Calculated properties

LDA (VWN) run on magnesium zinc selenide MgZn₂Se₃ [I4̄m2] finished: calculated E_gap = 1.44 eV
DFT-HSE06 run on rhodium nickel platinum germanide Rh₄Ni₃PtGe₄ [P4̄3m] finished: calculated E_gap = 0.00 eV
WC run on iron germanide Fe₅Ge₃ [I4/mcm] finished: calculated E_gap = 0.00 eV
DFT-PBEsol run on MgLaAlO4 [Aem2] finished: calculated E_gap = 2.54 eV
DFT-HSE06 run on barium cobalt nickel nitride Ba₂CoNiN₂ [Pmmm] finished: calculated E_gap = 0.00 eV
DFT-r2SCAN run on Fe-Co-Mn compound Fe₂CoMn₃ [P2/m], -1.5% biaxial strain in the (010) plane, other dimensions held (remark: doubtful) finished: calculated E_gap = 0.00 eV
DFT-HSE06 run on mawsonite (Cu₆Fe₂SnS₈), +3% biaxial strain in the (001) plane (remark: not the ground state) finished: calculated E_gap = 0.00 eV
sX-LDA run on barium iron tin oxide Ba₃FeSn₂O₉ [P3̄m1], at 5 GPa finished: calculated E_gap = 0.00 eV